First-principles data

Crystal	Symmetry	Case	Method	Remark	Result
baddeleyite-type HfO₂	-	aluminum–sulfur defect pair (Al_{Hf}–S_{O}), charge 0, spin 1/2, on the O site with 3 Hf at a mean 2.08 Å, about C1 symmetry, nucleus: Hf with 7 O at 2.04 to 2.27 Å, 3.53 Å from the atom with the most spin	HSE	this charge is never the stable one	net unpaired spin inside the atomic Voronoi polyhedron -0.003 electrons; d-projected spin magnetization within the atom's PAW sphere -0.003 electrons
4H-SiC	No. 186	tantalum dopant on a silicon site (Ta_{Si}), 4H polytype, charge 0, spin 1/2, on the quasi-cubic site of Si, about C1 symmetry, nucleus: Ta with 5 C at 2.02 to 2.92 Å, part of the defect and with the most spin	r2SCAN on HSE06 geometries	not fully relaxed	net unpaired spin inside the atomic Voronoi polyhedron 0.577 electrons